Simulation summary

hydroxylated m-HfO₂(001) slab with 7.6 bridge-bonded OH per nm² of surface, Hf atom (in C2H6HfN; bonded to N, and to 4 O of the surface) of the adsorbed product of the step O-H* + (O)2Hf(NMe2)2* → (O)3Hf(NMe2)* + HNMe2 (earlier: Hf(NMe2)4 binds at O-H and loses NMe2 as HNMe2, then the grafted group loses NMe2 as HNMe2 to another O-H), 0.95 nm⁻² coverage | HSE06 ΔSCF on r²SCAN+rVV10 geometries (remark: its lab check passed, but had no case like this; the product may have lower forms; less sure for a transition metal in a compound) | EB(Hf 4f7/2) − EB(substrate Hf 4f7/2) -0.97 eV